Compound & Case & Theory & Remark & Result \\
\hline
gaseous SiI3N(C(CH3)(NCH(CH3)2))(CH(CH3)2) & partial pressure 10 Pa in 100 Pa of N$_2$ & unimolecular rate theory on r2SCAN-D4//PBE0-D3(BJ) & the same calculation in ωB97M-V missed its lab check on main-group rates; faster routes may be missing & log10 of an upper bound on the total one-step unimolecular decomposition rate in s⁻¹ at 100 °C -12.8; log10 of an upper bound on the total one-step unimolecular decomposition rate in s⁻¹ at 200 °C -7.3; log10 of an upper bound on the total one-step unimolecular decomposition rate in s⁻¹ at 300 °C -3.5; log10 of an upper bound on the total one-step unimolecular decomposition rate in s⁻¹ at 400 °C -0.7; temperature giving an upper bound of 0.01 s⁻¹ on the total first-order rate constant for one-step unimolecular decomposition 350 °C \\
pair of neutral B and Sr atoms in vacuum & ΔE = E$_{pair}$ − ΣE_atom, lowest electronic state identified & scalar-relativistic PBE0 & not checked against measurements & interatomic potential at 0.125 Å 8972.7 eV; interatomic potential at 0.15 Å 6475.3 eV; interatomic potential at 0.2 Å 3745.5 eV; interatomic potential at 0.25 Å 2417.9 eV; interatomic potential at 0.3 Å 1664.2 eV; interatomic potential at 0.35 Å 1163.4 eV \\
W(CO)$_6$ on the wurtzite ZnO(10$\bar{1}$0) facet, hydroxylated with 3.0 terminal and 3.0 bridging OH per nm² and carrying 3.0 H$_2$O per nm² & 0.75 intact molecules per nm² & r2SCAN+rVV10 & - & slab deformation energy 0.01 eV; distortion energy of the adsorbate, E$_{dist}$,ads 0.02 eV; E$_{int}$ between the deformed adsorbate and surface -0.61 eV; non-local van der Waals contribution to the adsorption energy -0.41 eV \\
second transition state in the aqueous cleavage of the Ge-O bond of GeCl3-OGeH3 (a cluster model of GeO2) by acid hydrolysis with H3O⁺ & 3 further explicit waters, etchant at 1 mol/L, associative path; at this point: H transfer & ωB97M-V/SMD//B3LYP-D4 & - & Ge-O Wiberg bond order (bond to the leaving group) 0.63; intrinsic atomic orbital (IAO) charge on the Ge center 1.27 e; IAO-derived partial atomic charge on the O being displaced -0.79 e \\